Calculated properties

Calculations on a Fe_Si center in 4H-silicon carbide (4H polytype, charge -1, spin 5/2, on the hexagonal site of Si, about C3v symmetry) with DD-PBE0 on HSE06 geometries yield a spin population summed over all C atoms of 0.86 electrons, a spin population summed over all Fe atoms of 3.83 electrons and a spin population summed over all Si atoms of 0.31 electrons.